Calculated properties

When HfZr4TaNbN7 in Cm, No. 8 is calculated with TPSS, the density of states within about 0.4 eV of the Fermi energy is 0.332 states/eV per atom. We ran DFT (r2SCAN) on a neutral cadmium monovacancy (site 1 of 2) in Cd3MgSe4 in R-3m, No. 166 (32-atom host supercell) and found that its density of states within about 0.4 eV of the Fermi energy is 0.479 states/eV per atom.